Computed values

When Heusler MnCo2Sb is calculated with SevenNet-l3i5 (machine-learned potential), the volume per atom is 14 Å^3/atom.